Computed values

crystal & space group & case & functional & remark & result \\
\hline
CHCCHCCHCHO/Ru(0001) & - & - & RPBE//rev-vdW-DF2 & the same calculation in rev-vdW-DF2 missed its lab check & adsorption energy (negative values indicate binding) -4.21 eV; reaction energy to form it from the gases CH$_4$, H$_2$O and H$_2$ 7.87 eV \\
magnesium oxide (MgO) & - & oxygen vacancy paired with a nitrogen atom occupying an oxygen lattice site, charge +1, atom: O with 6 Mg at 2.07 to 2.19 Å, 2.9 Å from the defect & r2SCAN & - & QTAIM atomic charge of O in the ground state -1.67 e; shift in the QTAIM atomic charge of O from its value in the defect-free crystal 0.00 e \\
pair of neutral Si and Ru atoms in vacuum & - & zero of energy at infinitely separated atoms, lowest electronic state obtained & scalar-relativistic Hartree-Fock & not checked against measurements & pair potential V(r) at r = 1.8 Å 1.541 eV; pair potential V(r) at r = 2 Å -0.042 eV \\
amorphous InGaZnO4 of low density (5.24 g/cm³) & - & O atom (bonded to 1 In and 2 Ga; 3.82 Å from the defect) at an O vacancy (charge +2; the missing O was bonded to 2 Ga and 1 Zn; nearest metals Zn at 1.7 Å, Ga at 2.6 Å, Ga at 2.8 Å, Ga at 3.6 Å and Ga at 3.7 Å) & LAK on r²SCAN geometries & such values missed their lab check; a learned potential made the glass; includes a lasting rearrangement of the glass & oxygen-17 quadrupolar coupling C_Q 4.15 MHz \\
Si(111) covered by 1 ML H (one per top Si atom) & - & etch step (*Si)GeH2Cl + HF(g) + H2O(g) → *SiH + GeH2ClF(g) + H2O(g) (HF breaking the last Ge-Si back bond, with H2O as the proton's relay), 1.15 nm² supercell & ωB97M-V//r²SCAN+rVV10 & r2SCAN+rVV10 missed its lab check on barriers & activation energy from the adsorbed state 1.99 eV; transition state energy with respect to the separated reactants 1.24 eV; backward barrier from the adsorbed product state 1.81 eV \\
substitutional nitrogen impurity (N_O) in an amorphous oxide of In and Zn in the atomic ratio 1:3 & - & O site, host d(O–Zn) = 1.95, 2.00, 2.03 Å and d(O–In) = 2.05 Å, E$_F$ = E$_{CBM}$, μ = ½E(N$_2$) and ½E(O$_2$) & r2SCAN & a learned potential made the glass; not checked against measurements, and a related check on crystals missed; one site in one model & defect formation energy, q = +1 5.24 eV; defect formation energy, q = -1 4.09 eV \\
hydroxylated HfO$_2$ (monoclinic) (001), 7.6 bridging OH/nm^2 & - & reaction O-Hf(C5H5)(NMe2)2* + H2O → O-Hf(C5H5)(NMe2)(OH)* + HNMe2 (co-reactant's ligand exchange; following O-H* + HfCp(NMe2)3 → O-Hf(C5H5)(NMe2)2* + HNMe2; the grafted Hf is bonded to two O and one OH of the surface), 1.06 nm² supercell & transition-state theory on r²SCAN+rVV10 & this method missed its lab check on barriers; a higher saddle may lie on the way; the barrier may be largely the molecule's release from another site & log10(rate/s⁻¹) per free site from the gas at 1 Torr, 200 °C 2.1; log10(rate/s⁻¹) per free site from the gas at 1 Torr, 300 °C 2.1; log10(rate/s⁻¹) per free site from the gas at 1 Torr, 400 °C 2.0; base-10 logarithm of the rate constant (s⁻¹) at 100 °C, with the adsorbed state as the initial state 1.0; base-10 logarithm of the rate constant (s⁻¹) at 200 °C, with the adsorbed state as the initial state 3.5; base-10 logarithm of the rate constant (s⁻¹) at 300 °C, with the adsorbed state as the initial state 5.1 \\
the gas-phase dissociative electron attachment e⁻ + Ru(chd)(CO)2 → Ru(chd)(CO)⁻ + CO & - & chd: 1,3-cyclohexadiene & PBE0-D3(BJ)//ωB97X-D3(BJ) & not checked against measurements & reaction threshold energy from thermochemistry at 0 K 1.19 eV \\
amorphous Al$_2$O$_3$ with 7.2×10¹⁴ OH/cm² & - & tetrakis(dimethylamido)hafnium adsorbed on a full inhibitor layer of bis(dimethylamino)dimethylsilane (bound by SiMe2(NMe2)2 + H* → SiC4H12N* + C2H7N; 1.8 per nm²), less one molecule per cell,, surface cell area 1.11 nm² & r²SCAN+rVV10 & crowded by its periodic images; one patch of a glass that a learned potential made; the slab has a lower form & nearest-neighbor distance from the molecule's N to surface H 2.09 Å; nearest-neighbor distance from the molecule's Hf to surface O 2.33 Å; vertical position of the precursor's Hf atom relative to the topmost non-hydrogen atom of the unperturbed layer, positive above -0.2 Å; net Bader charge on the adsorbed molecule 0.01 e \\
zinc blende silicon carbide & - & carbon vacancy paired with a boron atom occupying a carbon lattice site, at the energy minimum of the migration path & PBEsol & not checked against measurements & lowest principal value of the elastic dipole tensor for q = +1, E$_F$ = E$_{VBM}$ (positive = expansive) 2.8 eV; elastic dipole P$_{mid}$ (intermediate eigenvalue, positive for outward expansion of the crystal), charge +1, E$_F$ = VBM 5.6 eV; maximum eigenvalue of the elastic dipole tensor P$_{ij}$ for q = +1 and E$_F$ = E$_{VBM}$ (positive = expansive) 7.4 eV \\
molybdenum phosphide (MoP) & P$\bar{6}$m2, no. 187 & freestanding 1.11-nm-thick (0001)-oriented thin film, 7 atomic layers thick, Mo-terminated top and bottom, top side covered with 5.5 ordered F adatoms per nm² & r2SCAN & magnetic here, unlike the bulk, perhaps spuriously; functionals differ widely on its moments & electronic density of states D(E$_F$) per atom of the conducting material 0.674 states/(eV atom) \\
aqueous Si–O cleavage intermediate of Si(OSiH$_3$)(OH)$_2$-OH (cluster model for SiO$_2$) with F⁻ as the attacking species & - & 3 further explicit waters, etchant at 1 mol/L, associative path; at this point: adduct & B3LYP-D4/C-PCM & - & d(Si–O) for the bond to the leaving group 1.681 Å; d(Si–F) of the new bond 1.766 Å; angle of the new bond relative to the bond to the leaving group 89 ° \\
reaction C$_6$F$_{14}$(g) + e⁻ → CF$_3$CFCF$_2$CF$_2$CF$_2$CF$_3$⁺(g, rearranged) + F⁻(g) + e⁻ & - & parent molecule: perfluorohexane & ωB97M-V//ωB97X-D3(BJ) & not checked against measurements & reaction threshold energy from thermochemistry at 0 K 10.88 eV \\
boron substituted for silicon at the Σ11 (113)[1$\bar{1}$0] symmetrical tilt grain boundary in fluorite-structured CoSi$_2$ & - & one segregated atom for every 0.94 nm² of boundary & RPBE & not checked against measurements; the fracture surfaces are metastable & change in ideal work of separation per segregant atom, Rice-Wang thermodynamic model, segregant at its most favourable site on either fracture surface (negative if embrittling) 0.03 eV \\
B-niobium pentoxide & C2/c, no. 15 & interstitial arsenic atom & DD-RSH-CAM & - & r$_{min}$(As–O), charge state q = +5 1.78 Å; r$_{min}$(As–O), charge state q = +3 1.80 Å; r$_{min}$(As–O), charge state q = +2 1.76 Å; r$_{min}$(As–O), charge state q = -1 2.00 Å \\
SiH$_2$OH–MoSi$_2$(110) adsorption system (tetragonal substrate, molybdenum/silicon surface termination) & - & - & r²SCAN+rVV10//rev-vdW-DF2 & the same calculation in rev-vdW-DF2 missed its lab check & reaction energy to form it from the gases H$_2$O, SiH$_4$ and H$_2$ -1.91 eV \\
pair of neutral Ar and Te atoms in vacuum & - & zero of energy at infinitely separated atoms, lowest electronic state obtained & scalar-relativistic PBE0 & not checked against measurements & pair potential V(r) at r = 2 Å 3.741 eV; pair potential V(r) at r = 2.2 Å 2.053 eV; pair potential V(r) at r = 2.4 Å 1.397 eV; pair potential V(r) at r = 2.6 Å 0.892 eV; pair potential V(r) at r = 2.8 Å 0.461 eV; pair potential V(r) at r = 3 Å 0.231 eV \\
second transition state in the aqueous cleavage of the Si-H bond of SiH2(GeH3)-H (a cluster model of SiGe) by HF2⁻ & - & 3 further explicit waters, etchant at 1 mol/L, associative path; at this point: Si-H breaks and H transfer & B3LYP-D4/C-PCM & - & d(Si–H) for the bond to the leaving group 1.819 Å; imaginary frequency (absolute value) 461 cm^-1 \\
LaLuO$_3$ perovskite & - & epitaxial (001) film, -1% in-plane biaxial strain, P21/m symmetry, axes a$_{pc}$ ≤ b$_{pc}$ & PBEsol & the same calculation in r2SCAN+rVV10 missed its lab check; r2SCAN+rVV10 missed a lab check of how strain shifts anatase's soft mode & frequency of the a-polarised soft phonon 130 cm^-1; soft-mode frequency (E ∥ b) 88 cm^-1; soft-mode frequency along the c axis 130 cm^-1; relative contribution of the soft mode to the lattice dielectric constant along a 0.20; soft-mode fraction of the ionic dielectric tensor component ε$_{ion}$,bb 0.37; soft-mode fraction of the ionic dielectric constant along c 0.18 \\
HfZrO4 & Pc & Ta on Hf's site, polar orthorhombic phase, Hf and Zr in alternate (001) planes, charge +1 & r2SCAN & such values missed their lab check & initial-state O 1s core-level binding energy shift relative to the pristine crystal for an atom 1.9 Å from the defect center 0.70 eV; O 1s BE(defective) − BE(pristine), initial state only, 2-atom mean for the lower-valued of 2 kinds of site at 2.0 Å from the defect centre 0.43 eV; initial-state chemical shift of the oxygen 1s binding energy, referenced to the perfect lattice, for the atom with the higher value of 2 distinct kinds lying 2.0 Å from the centre of the defect 0.51 eV; initial-state O 1s core-level binding energy shift relative to the pristine crystal for an atom 2.1 Å from the defect center 0.44 eV; ΔE$_B$(O 1s) relative to the perfect crystal (initial state, mean of 2 atoms 2.2 Å from the defect centre) 0.29 eV; initial-state O 1s core-level binding energy shift relative to the pristine crystal for an atom 3.3 Å from the defect center 0.12 eV \\
the reaction HCOOH* → CHOH* + O* on Mo(110) precovered with 1.7 PhEt per nm² & - & 1.75 nm² cell, PhEt: ethylbenzene & rev-vdW-DF2 & this method missed its lab check on clean surfaces' barriers; the search may have missed a lower arrangement of the layer & transition-state energy relative to the adsorbed reactant 0.53 eV; transition-state energy relative to the separately adsorbed products 1.60 eV \\
monoclinic (P21/c) ZrO2 with Ca on 3.12% of the cation sites and Mo on 3.12% of the cation sites & - & stress-free, one quasi-random Zr30CaMoO64 cell & r²SCAN+rVV10 & - & mass per unit volume 5.777 g/cm³; effective infrared-active mode frequency 342 cm^-1 \\
NH$_2$/NH-terminated amorphous Si$_3$N$_4$ (4.3 NH$_2$/nm², 4.3 NH/nm²) & - & reaction N-H* + Ru(tmm)(CO)3 → N-Ru(CO)3(tmm·H)* (Ru(tmm)(CO)3 = tricarbonyl(trimethylenemethane)ruthenium) at a full inhibitor layer of butyltrihydroxysilane (bound by Si(nBu)(OH)3 + NH2* → SiC4H11O3* + NH3; 3.4 per nm²), lateral cell area 1.16 nm², under 10 Pa of gas & transition-state theory on HSE06-D3(BJ)//r²SCAN+rVV10 & not checked against measurements; from a constrained structure, not a true saddle; its edge-sharing tetrahedra may be unusually reactive; one patch of a glass that a learned potential made; the slab has a lower form; with estimated vibrations & lg(k/s⁻¹) for the reaction starting from the adsorbed state, 250 °C -31.7 \\
dissociation of adsorbed CH$_2$OH into adsorbed CH$_2$ and OH on the Si-terminated NiSi$_2$(111) surface & - & - & RPBE//rev-vdW-DF2 & not checked against measurements & Δ$_r$E for separately adsorbed species -0.77 eV \\